{"compound": "reaction CH3* → CH2* + H* on Si-terminated IrSi(011) (axes b < a < c) precovered with 8.9 CH3 per nm²", "system": "1.57 nm² cell", "method": "optB88-vdW//rev-vdW-DF2", "remark": "not checked against measurements; the layer has a lower arrangement that the search missed", "reaction energy with each species adsorbed separately [eV]": -0.44}
{"compound": "CHCHC(ads) → CHC(ads) + CH(ads) on η2-phase CuAl(001), Al/Cu-terminated, Miller indices referred to axes b < c < a", "method": "RPBE//rev-vdW-DF2", "remark": "not checked against measurements", "reaction energy with each species adsorbed separately [eV]": 0.39}
{"compound": "the reaction N2O* → N2* + O* on Mo(110) precovered with 2.7 CH2CHCH2 per nm²", "system": "1.12 nm² cell", "method": "optB88-vdW//rev-vdW-DF2", "remark": "not checked against measurements; an adsorbed state may be short-lived; it may split as it lands", "reaction energy with each species adsorbed separately [eV]": -3.04}
{"compound": "bond scission of adsorbed Al(CH3)3 that gives Al(CH3)2* and CH3* on the Al-terminated (100) surface of NiAl", "method": "rev-vdW-DF2", "remark": "this method puts whole depositions too far uphill", "reaction energy with each species adsorbed separately [eV]": -0.74}
{"compound": "fluorinated (-111) facet of m-HfO2 carrying 18.3 F per square nanometre", "system": "etch step *HfF4 + *O + HF(g) + H2O(g) → *HfF4-F + *O-H + H2O(g) (HF splitting its H-F bond over HfF4 and O, with H2O as the proton's relay), at a site where one Hf atom starts bonded to O at 1.96, O at 1.98, O at 2.22, F at 2.01, F at 2.05, F at 2.14, F at 2.34 Å, 1.31 nm² cell", "method": "ωB97M-V//r2SCAN+rVV10", "remark": "not checked against measurements; an adsorbed atom ends beneath the surface; other bonds change too; the surface is metastable, as it has a lower form", "reaction energy from the separated reactants to the separated products, at the best site found [eV]": -0.07}
{"compound": "OH-functionalized amorphous SiO2 (4.1 groups/nm²)", "system": "reaction O-H* + O-SnMe(NMe2)2* → (O)2SnMe(NMe2)* + HNMe2 (later ligand exchange; following O-H* + SnMe(NMe2)3 → O-SnMe(NMe2)2* + HNMe2; the grafted Sn is bonded to one O of the surface), 1.45 nm² cell", "method": "HSE06-D3(BJ)//r2SCAN+rVV10 with a CCSD(T) cluster correction", "remark": "not checked against measurements; one patch of a glass that a learned potential made", "reaction energy to the separated products [eV]": 0.61, "energy change to the adsorbed products, before desorption [eV]": -0.41, "energy change on desorption of the product molecule (adsorbed → gas) [eV]": 1.02}
{"compound": "the reaction Co(iPr-dad)2* → Co(CH3CH(CH3)NCHCNCH(CH3)CH3)(iPr-dad)* + H* on Co/Si-terminated CoSi2(110)", "system": "iPr-dad: 1,4-diisopropyl-1,4-diazabutadiene", "method": "rev-vdW-DF2", "remark": "this method puts whole depositions too far uphill", "reaction energy with each species adsorbed separately [eV]": -2.03}
{"compound": "the reaction CH3C(CH2)CH3* → CH3C(CH)CH3* + H* on Si-terminated Mo5Si3(110)", "method": "r2SCAN+rVV10//rev-vdW-DF2", "remark": "not checked against measurements", "reaction energy with each species adsorbed separately [eV]": 0.17}
{"compound": "the reaction H2O2* → 2 OH* on Ir(111) precovered with 2.9 CH2CHCH2 per nm²", "system": "1.03 nm² cell", "method": "r2SCAN+rVV10//rev-vdW-DF2", "remark": "not checked against measurements", "reaction energy with each species adsorbed separately [eV]": -2.97}
{"compound": "the reaction CH2NH2* → CHNH2* + H* on Al/Ru-terminated RuAl(110)", "method": "optB88-vdW//rev-vdW-DF2", "remark": "not checked against measurements", "reaction energy with each species adsorbed separately [eV]": -0.21}
{"compound": "step Si2H6* + Cl* → SiH3SiH2* + HCl* on Si-terminated Mo3Si(110) at a pre-existing Cl coverage of 8.9 per nm²", "system": "1.35 nm² cell", "method": "r2SCAN+rVV10//rev-vdW-DF2", "remark": "not checked against measurements; an adsorbed state may be short-lived; the layer rearranges into a higher form than its reference, and a lower one may exist", "reaction energy with each species adsorbed separately [eV]": 0.49}
{"compound": "loss of one H atom from adsorbed CCHCH2CHCCH2CH2CO to the Pt(111) surface, leaving CCHCH2CHCCHCH2CO* and H*", "method": "rev-vdW-DF2", "remark": "not checked against measurements", "reaction energy with each species adsorbed separately [eV]": 0.01}
{"compound": "loss of one H atom from adsorbed CH3CHCH2 to the Hf/N-terminated HfN(100) surface, leaving CH3CCH2* and H*", "method": "r2SCAN+rVV10//rev-vdW-DF2", "remark": "not checked against measurements", "reaction energy with each species adsorbed separately [eV]": 0.19}
{"compound": "LaAlO3 glass", "system": "reaction Al-O + HF → Al-F + H-O of one molecule with one Al-O bond, at one 1.77 Å bond picked as typical, with the attacked Al bonded to 4 O, and the leaving O to 1 Al and 3 La at angles of 98°, 101° and 139° to the bond", "method": "PBE0-D3(BJ) on r2SCAN+rVV10 geometries", "remark": "the same calculation in r2SCAN+rVV10 missed its lab check on reaction energies; a learned potential made the glass; other bonds change too; the search is unsure in glasses with a metal; the molecule falls apart with no barrier; the attacked bond doesn't fully break; includes a lasting rearrangement of the glass", "ΔE_rxn (vs. free molecule + empty glass, negative = favourable) [eV]": -0.19}
{"compound": "reaction Al(N(CH3)2)2I* → Al(N(CH3)2)I* + N(CH3)2* on Al-terminated D023-ZrAl3(110)", "method": "r2SCAN+rVV10//rev-vdW-DF2", "remark": "this method puts whole depositions too far uphill", "reaction energy with each species adsorbed separately [eV]": -0.38}
{"compound": "La2Hf2O7 glass", "system": "reaction La-O + HCl → La-Cl + H-O of one molecule with one La-O bond, mean over 2 typical bonds", "method": "r2SCAN on r2SCAN+rVV10 geometries", "remark": "the same calculation in r2SCAN+rVV10 missed its lab check on reaction energies; a learned potential made the glass; the search is unsure in glasses with a metal; at some sites the attacked bond doesn't fully break; at some sites it includes a lasting rearrangement of the glass", "ΔE_rxn (vs. free molecule + empty glass, negative = favourable) [eV]": -0.30}
{"compound": "β-Si3N4(0001) slab capped with 6.0 NH2/nm² and 6.0 NH/nm²", "system": "etch step (*N)2(*NH)SnF + HCl(g) → (*N)2SnClF···*NH2 (HCl adding across the Sn-N back bond (to *NH); Sn in place of the reacting Si atom), 1.50 nm² cell", "method": "r2SCAN+rVV10", "remark": "not checked against measurements", "E(product) − E(separated reactants) [eV]": -1.39}
{"compound": "the reaction MoOBr* → MoBr* + O* on Mo/Si-terminated tetragonal MoSi2(110)", "method": "optB88-vdW//rev-vdW-DF2", "remark": "this method puts whole depositions too far uphill", "reaction energy with each species adsorbed separately [eV]": 0.73}
{"compound": "the reaction (EtCp)* → cyclo[C(CHCH3)CHCHCHCH]* + H* on Ni/Si-terminated NiSi(010) (axes b < a < c)", "method": "rev-vdW-DF2", "remark": "not checked against measurements", "reaction energy with each species adsorbed separately [eV]": -0.48}
{"compound": "otherwise saturated H/Si(110) surface", "system": "reaction GeCl3* + H* → GeCl2* + HCl(g) (elimination from an adsorbed fragment; the group's Cl leaves with the other site's H) at two bonded surface atoms (Si-GeCl3 and Si-H), 1.25 nm² cell", "method": "RPBE//r2SCAN+rVV10", "remark": "not checked against measurements", "reaction energy to the separated products [eV]": 1.58, "energy change to the adsorbed products, before desorption [eV]": 1.72, "energy change on desorption of the product molecule (adsorbed → gas) [eV]": -0.14}
{"compound": "dissociation of adsorbed cyclo[C(CH3)CH2CH2CH2CH] into adsorbed cyclo[C(CH3)CH2CH2CHCH] and adsorbed H on the Si-terminated ZrSi2(021) slab (axis convention c < a < b)", "method": "rev-vdW-DF2", "remark": "not checked against measurements", "reaction energy with each species adsorbed separately [eV]": -0.18}
{"compound": "reaction Si2H6* → 2 SiH3* on Co/Si-terminated CoSi(100) precovered with 13.7 Si per nm²", "system": "1.17 nm² cell", "method": "rev-vdW-DF2", "remark": "not checked against measurements", "reaction energy with each species adsorbed separately [eV]": -1.26}
{"compound": "mono-H diamond(100)-(2×1), one H per dimer atom", "system": "etch step (*C)2(*CH)CH → the surface without it + CH2(g) (CH2 leaving, with its neighbour's H), 1.01 nm² cell", "method": "rev-vdW-DF2//r2SCAN+rVV10", "remark": "r2SCAN+rVV10 missed its lab check on desorption; for the first to leave a perfect terrace; its electronic state is in doubt; other bonds change too", "reaction energy including product desorption [eV]": 10.58}
{"compound": "elementary step SiH3OCH(CH3)2* → CH3CH(CH3)O* + SiH3* on Ti5Si3(0001) with mixed Si/Ti termination", "method": "r2SCAN+rVV10//rev-vdW-DF2", "remark": "not checked against measurements; run without spin, with rev-vdW-DF2's change with spin added; the program warned about an electronic state", "reaction energy with each species adsorbed separately [eV]": -1.31}
{"compound": "*RhCl(CO) → *RhCl + *CO on Rh(211) (CO precoverage 5.6 nm⁻²)", "system": "1.07 nm² cell", "method": "rev-vdW-DF2", "remark": "this method puts whole depositions too far uphill; an adsorbed state may be short-lived", "reaction energy with each species adsorbed separately [eV]": 0.00}
{"compound": "clean ZnO(10-10) (wurtzite)", "system": "reaction SiH3* → SiH2* + H* (further dissociation; following SiH3(NiPr2) → SiH3* + NiPr2*; the grafted Si is bonded to one O of the surface), 1.34 nm² cell", "method": "rev-vdW-DF2//r2SCAN+rVV10", "remark": "not checked against measurements", "reaction energy [eV]": -0.25, "reaction energy into the product at the optimal site identified [eV]": -0.47}
{"compound": "reaction Ta((CH3)3CN)(N(CH3)2)3* → Ta(N(CH3)2)3* + (CH3)3CN* on N-terminated ε-TaN(10-11)", "method": "rev-vdW-DF2", "remark": "this method puts whole depositions too far uphill", "reaction energy with each species adsorbed separately [eV]": -1.48}
{"compound": "the reaction chain-C6* → CCCCC* + C* on Al/Co-terminated CoAl(110)", "system": "chain-C6: a chain of bare carbon atoms", "method": "RPBE//rev-vdW-DF2", "remark": "not checked against measurements", "reaction energy with each species adsorbed separately [eV]": 0.34}
{"compound": "amorphous hydrogenated silicon carbide (a-SiC:H) containing 42 at.% hydrogen (Si40C44H60 model)", "system": "reaction Si-C + HBr → Si-Br + H-C of one molecule with one Si-C bond, at one 1.88 Å bond picked as typical, with the attacked Si bonded to 4 C, and the leaving C to 2 H and 2 Si at angles of 107°, 108° and 111° to the bond", "method": "PBE0-D3(BJ) on r2SCAN+rVV10 geometries", "remark": "the same calculation in r2SCAN+rVV10 missed its lab check on reaction energies; the glass is a bond-switching model", "ΔE_rxn (vs. free molecule + empty glass, negative = favourable) [eV]": 1.21}
{"compound": "organosilicate glass (SiCOH) with 25% of the bridging O atoms replaced by CH2 (Si32C16O48H32 supercell)", "system": "reaction Si-O + CH3OH → Si-OCH3 + H-O of one molecule with one Si-O bond, at one 1.64 Å bond picked for a low product, with the attacked Si bonded to 3 O and 1 C, and the leaving O to 2 Si at an angle of 135° to the bond", "method": "r2SCAN on r2SCAN+rVV10 geometries", "remark": "the same calculation in r2SCAN+rVV10 missed its lab check on reaction energies; the glass is a bond-switching model", "ΔE_rxn (vs. free molecule + empty glass, negative = favourable) [eV]": 0.05}
{"compound": "otherwise clean (110)-oriented GaAs surface", "system": "reaction CH3* + H* → CH4(g) (recombinative desorption) at two top atoms that face each other across a trough (Ga-CH3 and As-H), 1.35 nm² cell", "method": "r2SCAN+rVV10", "remark": "not checked against measurements", "ΔE_rxn (separated products) [eV]": -0.57, "energy of reaction to the adsorbed products (desorption not included) [eV]": -0.75, "energy needed to release the adsorbed product into the gas phase [eV]": 0.18}
{"compound": "loss of one Br atom from adsorbed SiBrCH3 to the W(110) surface, leaving SiCH3* and Br*", "method": "RPBE//rev-vdW-DF2", "remark": "not checked against measurements", "reaction energy with each species adsorbed separately [eV]": -4.26}